Simulation summary

Q: What does r²SCAN give for an As dangling bond (backed by two Ga and one In) with O in place of the As near the interface of Al2O3 on In0.5Ga0.5As(110) (1.0-Å depth in In0.5Ga0.5As relative to interface 2, where the lower (110) face of In0.5Ga0.5As meets Al2O3) (remark: one site in one model; one charge is only metastable; the defect moves or rebonds away from this site; a nearby site is lower; a lower state of another sort isn't counted; includes a wider rearrangement of the stack; the same calculation in HSE06 missed its lab check)?
A: The E(0/-1) − E_V, with E_V of In0.5Ga0.5As is 0.92 eV and the E(0/-2) − E_V, with E_V of In0.5Ga0.5As is 0.58 eV.